{"compound": "(100) surface of HfF₄", "system": "reaction Hf* + 4 F* + 2 HNMe2(g) → Hf vacancy + HfF2(NMe2)2(g) + 2 HF(g) at a top Hf atom (originally bonded to 6 F), surface unit cell of 1.52 nm²", "method": "HSE06-D3(BJ)//r2SCAN+rVV10", "remark": "r2SCAN+rVV10 missed its lab check on which materials etch", "overall reaction energy per atom removed [eV]": 5.36}
{"compound": "bulk solid Ga₂O₃", "space_group": "C2/m", "system": "etch reaction 1/2 Ga2O3(s) + 3 Hhfac(g) → Ga(hfac)3(g) + 1.5 H2O(g)", "method": "ωB97M-V//r2SCAN+rVV10", "remark": "only r2SCAN+rVV10 has a lab check's verdict", "overall reaction energy per atom removed [eV]": -0.36}
{"compound": "β-ZrF₄(1̄11) slab", "system": "reaction Zr* + 4 F* + C2H6(g) → Zr vacancy + ZrF3(C2H5)(g) + HF(g) at a top Zr atom (originally bonded to 6 F), surface unit cell of 1.80 nm²", "method": "HSE06-D3(BJ)//r2SCAN+rVV10", "remark": "r2SCAN+rVV10 missed its lab check on which materials etch", "overall reaction energy per atom removed [eV]": 4.74}
{"compound": "bulk GaF3", "space_group": "R-3c", "system": "etch reaction GaF3(s) + 3 CH3OH(g) → Ga(OCH3)3(g) + 3 HF(g)", "method": "HSE06-D3(BJ)//r2SCAN+rVV10", "remark": "only r2SCAN+rVV10 has a lab check's verdict", "overall reaction energy per atom removed [eV]": 3.31}
{"compound": "five-coordinate site of α-AlF₃(011̄2)", "system": "reaction Al* + 3 F* + 2 Hhfac(g) → Al vacancy + AlF(hfac)2(g) + 2 HF(g) at a top Al atom (originally bonded to 5 F), surface unit cell of 1.92 nm²", "method": "HSE06-D3(BJ)//r2SCAN+rVV10", "remark": "r2SCAN+rVV10 missed its lab check on which materials etch", "overall reaction energy per atom removed [eV]": 4.19}
{"compound": "amorphous-phase HfO₂, θ(F) = 6.7 nm⁻²", "system": "reaction Hf* + 4 F* + 2 Ga(NMe2)3(g) → Hf vacancy + HfF2(NMe2)2(g) + 2 GaF(NMe2)2(g) at a top Hf atom (originally bonded to 5 F and 1 O), surface unit cell of 1.19 nm²", "method": "HSE06-D3(BJ)//r2SCAN+rVV10", "remark": "r2SCAN+rVV10 missed its lab check on which materials etch; one patch of a glass that a learned potential made; the surface is metastable, as it has a lower form", "overall reaction energy per atom removed [eV]": 4.75}
{"compound": "bulk solid ZnO", "space_group": "P63mc", "system": "etch reaction ZnO(s) + 2 HCl(g) + CO(g) → ZnCl2(CO)(g) + H2O(g)", "method": "HSE06-D3(BJ)//r2SCAN+rVV10", "remark": "only r2SCAN+rVV10 has a lab check's verdict", "overall reaction energy per atom removed [eV]": -0.20}
{"compound": "AlOF in amorphous form", "system": "reaction Al* + 3 F* + HCOOH(g) → Al vacancy + AlF2(HCOO)(g) + HF(g) at a top Al atom (originally bonded to 4 F and 2 O), on a reconstructed surface, cell area 1.39 nm²", "method": "ωB97M-V//r2SCAN+rVV10", "remark": "r2SCAN+rVV10 missed its lab check on which materials etch; one site of one small amorphous model", "overall reaction energy per atom removed [eV]": 5.06}
{"compound": "pristine MgO(100) surface", "system": "reaction Mg* + 2 Hacnac(g) → Mg vacancy holding 2 H + Mg(acnac)2(g) (acnac = 4-iminopent-2-en-2-olate) at a top Mg atom (originally bonded to 5 O), surface unit cell of 1.41 nm²", "method": "RPBE//r2SCAN+rVV10", "remark": "r2SCAN+rVV10 missed its lab check on which materials etch", "overall reaction energy per atom removed [eV]": 0.56}
{"compound": "surface-fluorinated monoclinic HfO₂(1̄11) (F coverage: 18.3 atoms/nm²)", "system": "reaction Hf* + 4 F* + 2 SiH4(g) → Hf vacancy + HfH2F2(g) + 2 SiH3F(g) at a top Hf atom (originally bonded to already come out onto the surface, 6.3 Å from its site, and has 6 F), on a reconstructed surface, cell area 1.31 nm²", "method": "rev-vdW-DF2//r2SCAN+rVV10", "remark": "r2SCAN+rVV10 missed its lab check on which materials etch; the surface has many rebuilt forms, and lower ones may exist; the surface is metastable, as it has a lower form", "overall reaction energy per atom removed [eV]": 4.42}
{"compound": "bulk SnF4", "space_group": "I4/mmm", "system": "etch reaction SnF4(s) + 3 CH4(g) → SnF(CH3)3(g) + 3 HF(g)", "method": "HSE06-D3(BJ)//r2SCAN+rVV10", "remark": "only r2SCAN+rVV10 has a lab check's verdict", "overall reaction energy per atom removed [eV]": 3.43}
{"compound": "fluorinated α-Al2O3(0001), with 10.2 F per nm²", "system": "reaction Al* + 3 F* + Ga(NMe2)3(g) → Al vacancy + AlF2(NMe2)(g) + GaF(NMe2)2(g) at a top Al atom (originally bonded to 3 F and 3 O), in a rebuilt form of the surface, 1.37 nm² cell", "method": "rev-vdW-DF2//r2SCAN+rVV10", "remark": "r2SCAN+rVV10 missed its lab check on which materials etch; the starting site has a lower form; the surface has many rebuilt forms, and lower ones may exist", "overall reaction energy per atom removed [eV]": 4.18}
{"compound": "CoCl2(10-14)", "system": "reaction Co* + 2 Cl* + C2H6(g) → Co vacancy + CoCl(C2H5)(g) + HCl(g) at a top Co atom (originally bonded to 5 Cl), 1.49 nm² cell", "method": "HSE06-D3(BJ)//r2SCAN+rVV10", "remark": "r2SCAN+rVV10 missed its lab check on which materials etch; another spin state is close in energy; its electronic state is in doubt", "overall reaction energy per atom removed [eV]": 5.00}
{"compound": "bare NiO(100)", "system": "reaction Ni* + 2 HCOOH(g) → Ni vacancy holding 2 H + Ni(HCOO)2(g) at a top Ni atom (originally bonded to 5 O), 1.38 nm² cell", "method": "rev-vdW-DF2//r2SCAN+rVV10", "remark": "r2SCAN+rVV10 missed its lab check on which materials etch; another spin state is close in energy", "overall reaction energy per atom removed [eV]": 0.85}
{"compound": "fluorinated (111) facet of bixbyite In₂O₃ carrying 3.4 F per square nanometre", "system": "reaction In* + 3 F* + 2 pyridine(g) → In vacancy + InF3(py)2(g) (py = pyridine) at a top In atom (originally bonded to 3 O and 3 F), surface unit cell of 1.78 nm²", "method": "ωB97M-V//r2SCAN+rVV10", "remark": "not checked against measurements", "overall reaction energy per atom removed [eV]": 3.89}
{"compound": "HfF₄ in amorphous form", "system": "reaction Hf* + 4 F* + 3 Hhfac(g) → Hf vacancy + HfF(hfac)3(g) + 3 HF(g) at a top Hf atom (originally bonded to 6 F), surface unit cell of 1.39 nm²", "method": "r2SCAN+rVV10", "remark": "this method missed its lab check on which materials etch; one site of one small amorphous model", "overall reaction energy per atom removed [eV]": 2.39}
{"compound": "(101̄4) surface of NiCl₂", "system": "reaction Ni* + 2 Cl* + HCOOH(g) → Ni vacancy + NiCl(HCOO)(g) + HCl(g) at a top Ni atom (originally bonded to 5 Cl), surface unit cell of 1.44 nm²", "method": "HSE06-D3(BJ)//r2SCAN+rVV10", "remark": "r2SCAN+rVV10 missed its lab check on which materials etch", "overall reaction energy per atom removed [eV]": 3.56}
{"compound": "(0001) surface of LaF₃", "system": "reaction La* + 3 F* + HBr(g) → La vacancy + LaF2Br(g) + HF(g) at a top La atom (originally bonded to 9 F), surface unit cell of 1.33 nm²", "method": "r2SCAN+rVV10", "remark": "this method missed its lab check on which materials etch", "overall reaction energy per atom removed [eV]": 6.22}